Simulation summary

The reaction [C5H7O2]* + HfCp2Me2 → Me* + [C5H7O2]Hf(C5H5)2Me* (HfCp2Me2 = bis(cyclopentadienyl)dimethylhafnium) at a full inhibitor layer of acetylacetone (enol) (bound by Hacac → C5H7O2* + ½ H2; 2.7 per nm²) on clean W(110) surface (surface cell area 1.48 nm², p = 10 Pa) was studied in transition-state theory on rev-vdW-DF2//r2SCAN+rVV10 (remark: not checked against measurements; an unconfirmed saddle; with estimated vibrations), where its log10 of the net rate per site in s⁻¹, ignoring competing reactions (150 °C) equals -23.8, its log10 of the net rate per site in s⁻¹, ignoring competing reactions (250 °C) equals -20.0 and its log10 of the net rate per site in s⁻¹, ignoring competing reactions (350 °C) equals -17.5.
SiF3CH3(ads) → SiF2CH3(ads) + F(ads) on Si-terminated PtSi(011) (axes b < a < c) was studied in harmonic transition-state theory on r2SCAN+rVV10//rev-vdW-DF2 (remark: the same calculation in rev-vdW-DF2 missed its lab check on barriers), where its log10 of the forward rate constant in s⁻¹ (200 °C) equals 2.2, its log10 of the forward rate constant in s⁻¹ (300 °C) equals 3.9, its log10 of the forward rate constant in s⁻¹ (400 °C) equals 5.1, its log10 of the backward rate constant in s⁻¹ (300 °C, per site at unit coverages) equals -5.8 and its log10 of the reaction probability per collision from the gas (300 °C) equals -8.9.
Ga-doped antipolar orthorhombic Pbca ZrO2 with 12.5% Ga on the cation sites and 3.12% charge-compensating O vacancies on the O sites (zero external stress, random alloy modelled by one Zr28Ga4O62 SQS) was studied in r2SCAN+rVV10 (remark: not checked against measurements; the polar phase is strongly distorted), where its energy relative to the polar Pca21 phase equals 25.2 meV per formula unit.
Within DD-PBE0 on HSE06 geometries, a single vacancy next to a single vacancy in germanium (at the measured lattice, charge -1, spin 1/2, about Cs symmetry, nucleus: Ge with 3 Ge at 2.48 to 2.50 Å, 3.42 Å from the atom with the most spin) (remark: this charge is never the stable one; may be spin-contaminated) is found to have a net spin on the atom (in its Voronoi cell) of 0.020 electrons.
Within r²SCAN, a Zn atom (bonded to 4 O; 2.53 Å from the defect) at interstitial H (charge -1; as a hydroxyl; nearest metals Zn at 2.3 Å, Zn at 2.5 Å, Zn at 2.6 Å, In at 2.7 Å and Ga at 3.3 Å) in amorphous InGaZnO4 (remark: not checked against measurements; a learned potential made the glass; it may ionize in a larger cell; metals trap two of the electrons, and in HSE06 such forms are almost never as stable as charge +1; without the cell's charged background, about 0.2 eV higher per unit of positive charge; with the core hole its sign may differ) is found to have an initial-state Zn 1s binding-energy shift (relative to its element's mean in the defect-free film) of -0.03 eV and an initial-state Zn 1s binding-energy shift (relative to the same atom without the defect) of 0.48 eV.
An O atom (bonded to 3 In and 1 Zn; 2.91 Å from the defect) at interstitial H (charge -1; as H on metal; nearest metals In at 1.9 Å, Zn at 2.0 Å, In at 2.0 Å, Ga at 3.2 Å and In at 3.5 Å) in amorphous In-Ga-Zn-O (In:Ga:Zn = 4:1:1) was studied in HSE06 on r2SCAN geometries (remark: such values missed their lab check; a learned potential made the glass; usually not the lowest form at this charge), where its quadrupole coupling C_Q of ¹⁷O equals 3.22 MHz.
An N atom (bonded to 2 C and Si, and to Mo of the surface) of intact adsorbed SiMe3(NMe2) on clean Mo(110) surface (0.89 nm⁻² coverage) was studied in PBEsol ΔSCF on r2SCAN+rVV10 geometries (remark: not checked against measurements; at best metastable, as a reacted form is lower), where its core-level N 1s binding-energy shift (relative to N bonded to 2 C and Si in gaseous SiMe3(NMe2), after adding the adsorbate-free surface's work function) equals 0.59 eV.
The Fe interstitial in monoclinic hafnium(IV) oxide (charge +2, spin 2, about Ci symmetry, nucleus: O with 1 Fe at 1.94 Å and 3 Hf at 2.16 to 2.21 Å, 1.94 Å from the atom with the most spin, mean of 2 alike) was studied in r2SCAN on HSE06 geometries, where its quadrupole coupling eQVzz/h of ¹⁷O equals 1.82 MHz and its net spin on the atom (in its Voronoi cell) equals 0.115 electrons.
the conversion of adsorbed IrF6 and adsorbed hydrogen into adsorbed IrF5 and adsorbed HF on Ir(111) was studied in rev-vdW-DF2 (remark: this method missed its lab check; the saddle is only one stage's, and another may be higher; DFT didn't follow the whole path), where its activation barrier from the separately adsorbed reactants equals 0.90 eV.
Within rev-vdW-DF2, cyclo[C(CH2CH3)(O)CHCHCHCHCH]_ads → cyclo[C(CH2CH3)(O)CHCCHCHCH]_ads + H_ads at the ruthenium (0001) surface is found to have a C-H distance in the transition state (breaking bond) of 1.67 Å, a magnitude of the transition state's imaginary frequency (rigid slab) of 857 cm-1, a net Bader charge on the adsorbate in the transition state of -0.96 e and a zero-point correction to the forward barrier of -0.18 eV.
The Fe interstitial in α-quartz silicon(IV) oxide (space group P3221) (μ_tot(q = +2) = 4 μB, μ_tot(q = +1) = 3 μB) was studied in r²SCAN (remark: the carrier changes its orbital on the way; a real capture probably passes through an excited state; one vibration describes it poorly; from an extrapolated curve; such barriers missed their lab check, and real ones can be far lower), where its classical capture barrier from the configuration-coordinate curves (hole capture at charge +1) equals 0.71 eV.
the gas-phase ion-pair formation e⁻ + RuEt(CO)2 → Ru(CO)2⁻ + C2H5⁺ + e⁻ was studied in ωB97M-V//ωB97X-D3(BJ) (remark: not checked against measurements), where its thermochemical threshold energy at 0 K equals 9.44 eV.